Simulation summary

(110)-oriented TiTaNbRu3 surface (P4mm), film thickness 4.3 Å by HSE03 => work function 4.43 eV
VTlF2 (R-3m), (11-20) surface, 9.8 Å film by DFT (r2SCAN) => work function 2.95 eV
(110)-oriented Ti4RuPd surface (P4/mmm), film thickness 6.5 Å by DFT-PBEsol => work function 4.19 eV
Co2PtNiAl2 (P4mm), (110) surface, 7.9 Å film by DFT-PBEsol => work function 4.97 eV
(110)-oriented WMoGe2Si2 surface (P4/mmm), film thickness 6.9 Å by DFT-PBEsol => work function 4.40 eV
Fe4Ge, (110) film, about 9 Å thick, with Os for the outermost Fe by HSEsol (remark: doubtful) => work function 4.94 eV
(11-20)-oriented Ba3SnN surface (P63/mmc), film thickness 15.1 Å by r2SCAN+SOC => work function 2.23 eV
(11-20)-oriented Hf3TiBi2P2 surface (P3m1), film thickness 7.5 Å by GAM => work function 3.97 eV
(110)-oriented BeSnSb2 surface (I-42d), film thickness 10.7 Å by DFT-PBEsol (remark: doubtful) => work function 4.53 eV
(10-10)-oriented IrGa2 surface (P-62m), film thickness 12.3 Å by GAM => work function 4.51 eV
Pb2Cd2SnSe5 (R-3m), (11-20) surface, 6.3 Å film by DFT-PBEsol => work function 4.36 eV
(110)-oriented Hf5Ru4Ni surface (P4/mmm), film thickness 6.8 Å by DFT-PBEsol => work function 4.40 eV
(11-20)-oriented IrCo2Pt surface (R-3m), film thickness 7.9 Å by hybrid DFT (HSE06) => work function 4.49 eV
Pt2ZnGe2, slab cut parallel to the (11-20) plane, film thickness ~9 Å, plane indexed on the ordered lattice, Ni replacing the outermost Pt atoms by DFT-PBEsol => work function 4.50 eV
(100)-oriented VSnO4 surface (I41md), film thickness 9.8 Å by DFT-PBEsol (remark: doubtful) => work function 5.20 eV
(110)-oriented Y3PdCu2 surface (P4/mmm), film thickness 4.9 Å by hybrid DFT (HSE06) => work function 3.01 eV
Fe3Ge (Pm-3m), (111) surface, 6.2 Å film by DFT-PBEsol => work function 4.86 eV
(111)-oriented niobium metal surface (Fd-3m), film thickness 15.4 Å by DFT (r2SCAN) => work function 4.21 eV; vs lab value: Nb (Im-3m): work function = 4.37 eV (single crystal, (111) face, recommended from several methods)
(010)-oriented sodium nickelate surface (Pmmn), film thickness 11.3 Å by BEEF-vdW => work function 4.32 eV
NbW3Te8, sheet by DFT-PBEsol => work function 4.79 eV
TiNiSnS3, As substituting for Sn in a sheet, 1 in 6 by r2SCAN+rVV10 (remark: doubtful) => work function 4.70 eV
(010)-oriented Mo3Ag surface (Cmmm), film thickness 8.7 Å by DFT (r2SCAN) => work function 4.49 eV
(11-20)-oriented Pt2AgCu4 surface (R3m), film thickness 6.7 Å by DFT (r2SCAN) => work function 4.56 eV
Y2PtSi (Amm2), (010) surface, 9.9 Å film by DFT (LDA) => work function 3.78 eV